- InAuPdSb [P3m1]: DFT (r2SCAN) enthalpy of formation -0.35 eV atom⁻¹
- CaPt5 [P6/mmm]: DFT (r2SCAN) enthalpy of formation -0.59 eV atom⁻¹